{"compound": "bixbyite In₂O₃", "system": "substitutional N impurity at the O site next to H in an interstitial position (N_O–Hᵢ), charge +1, spin 1/2, about C1 symmetry, nucleus: In with 5 O at 2.14 to 2.32 Å and 1 N at 2.15 Å, 2.15 Å from the atom with the most spin", "method": "PBEsol on HSE06 geometries", "remark": "this charge is never the stable one; the isotropic part lacks core polarization", "isotropic hyperfine coupling constant a_iso for ¹¹⁵In [MHz]": -194, "axial hyperfine parameter b for indium-115 (with A∥ = a + 2b) [MHz]": -1.91}